## Al(C2H5)3 adsorbed on Al-terminated γ-TiAl(110) precovered with 8.8 Cl per nm², 1.37 nm² cell
rev-vdW-DF2 results
remark: this method missed its lab check on clean surfaces; the surface itself rearranges; the layer rearranges into a lower form than its reference; an adsorbed state may be short-lived; it may split as it lands; the search may have missed a lower arrangement of the layer; may include a further rebuilding of the surface; the layer is metastable; it binds differently on the clean surface
change in adsorbate binding energy from the clean surface (positive = weakened, negative = strengthened): 0.49 eV

## interstitial Cl in amorphous In-Ga-Zn oxide (In:Ga:Zn = 1:2:1), mean over sites
DD-PBE0 + transition-state theory with r2SCAN prefactors results
remark: a learned potential made the glass; not checked against measurements; a lower hop is often missed; one hop doesn't show how mobile it is
log10 of the Cl jump frequency per second via the lowest-barrier path, q = -1, at 100 °C: -5.1
log10 of the Cl jump frequency per second via the lowest-barrier path, q = -1, at 250 °C: 0.0
log10 of the Cl jump frequency per second via the lowest-barrier path, q = -1, at 400 °C: 2.8